Computed values

Calculations on Zr2TaC2 (C2/c) with DFT-r2SCAN yield a K0 of 190 GPa.
Calculations on Rb2V3O8 (P4bm) with r²SCAN+rVV10 yield a formation energy per atom of -2.61 eV per atom.